Computed values

Within PBEsol, a silicon-for-indium substitution (SiIn) in orthorhombic MgInAlO4 (Imma, #74) (1 in 4) is found to have a calculated max. energy gap near EF of 2.692 eV and a calculated energy gap between occupied and unoccupied states of 0.000 eV.